Q: What does r²SCAN give for SrAg2Zn (space group Cmcm)?
A: The closest Ag–Zn contact distance is 2.60 Å and the closest Sr–Ag contact distance is 3.39 Å.

Task: estimate the r2SCAN+U+rVV10 result for Na3MnIn3Br8 (space group R-3m).
Answer: closest Mn–Br contact distance 2.73 Å, closest Na–Br contact distance 2.93 Å and closest In–Br contact distance 3.27 Å

Task: estimate the r²SCAN result for KVO2(HPO4) (space group Pbca).
Answer: closest H–O contact distance 1.02 Å, closest P–O contact distance 1.50 Å, closest V–O contact distance 1.59 Å and closest K–O contact distance 2.75 Å

Task: estimate the r2SCAN+U result for BaSr3Mn4O12 (space group P-6m2).
Answer: closest Mn–O contact distance 1.89 Å, closest Sr–O contact distance 2.74 Å and closest Ba–O contact distance 2.75 Å

Task: estimate the r2SCAN+rVV10 result for HfSe2Cl12 (space group Fdd2).
Answer: closest Se–Cl contact distance 2.18 Å and closest Hf–Cl contact distance 2.45 Å

Task: estimate the r2SCAN+U+rVV10 result for Ni(NH3)2Br2 (space group C2/m).
Answer: closest N–H contact distance 1.02 Å, closest Ni–N contact distance 2.03 Å and closest H–Br contact distance 2.63 Å

Task: estimate the r2SCAN+U result for K2SrMnF6 (space group P21/c).
Answer: closest Mn–F contact distance 2.12 Å, closest Sr–F contact distance 2.39 Å and closest K–F contact distance 2.64 Å

Task: estimate the r²SCAN result for NaYSi2O6 (space group P21/c).
Answer: closest Si–O contact distance 1.59 Å, closest Y–O contact distance 2.21 Å and closest Na–O contact distance 2.31 Å